Task: estimate the LC-ωPBE-D3(BJ)/SMD//B3LYP-D4 result for In–O bond cleavage by HF in the indium silicate cluster model In(OH)₂(H₂O)-OSi(OH)₃ in aqueous solution (3 further explicit waters, etchant at 1 mol/L, a path on which the metal first binds the new group) (remark: this method missed its lab check; includes the metal's uptake of water; the metal may hold too few waters; forms with a further bridge, which can be much lower, were left out).
Answer: relative Gibbs energy of the pre-reactive complex (25 °C, separated reactants as zero) -37.8 kJ/mol, relative Gibbs energy of TS1 (In-F formation, 25 °C, separated reactants taken as zero) -15.8 kJ/mol, Gibbs free energy of the first intermediate (bond intact, new non-water ligand on the metal) relative to the separated reactants at 25 °C -47.9 kJ/mol, TS2 free energy vs. free reactants (2 H transfers, 25 °C) -23.6 kJ/mol, ΔG(separated reactants → Int2) at 25 °C, with the bond still intact and a new ligand other than water on the metal -30.5 kJ/mol and relative Gibbs energy of TS3 (In-O scission, 25 °C, separated reactants = 0) -13.8 kJ/mol

Task: estimate the HISS result for O-vacancy defect near the interface of an amorphous HfO₂ film on amorphous SiO₂ (0.3 Å into the amorphous HfO2 from interface 1, at a site bonded to 1 Hf + 1 Si) (remark: one site in one model; a lower structure may be missing; the same calculation in HSE06 missed its lab check).
Answer: ε(+2/0) − E_VBM, a-HfO₂ 3.73 eV

Q: What does transition-state theory on HSE06-D3(BJ)//r²SCAN+rVV10 give for the reaction H* + H* → H2(g) (recombinative desorption) at neighbouring atoms of two dimers in one row (Si-H and Si-H) on H-passivated Si(001)-(2×1) with a single Sb atom in the closest equivalent top-layer position that has no bond to the reaction site (no H on Sb, 2.36 nm² cell) (remark: r2SCAN+rVV10 missed its lab check on barriers)?
A: The log k (base 10, s⁻¹), 400 °C is -2.9, the log k (base 10, s⁻¹), 600 °C is 1.0, the log k (base 10, s⁻¹), 800 °C is 3.5 and the log k (base 10, s⁻¹), 1000 °C is 5.2.

Q: What does r²SCAN+rVV10//rev-vdW-DF2 give for the reaction SiCl* + H* → HCl* + Si* on Co(0001) (remark: the same calculation in rev-vdW-DF2 missed its lab check; the path may rise further; only an estimate, as no saddle converged)?
A: The Ea relative to separately adsorbed reactants is 2.96 eV.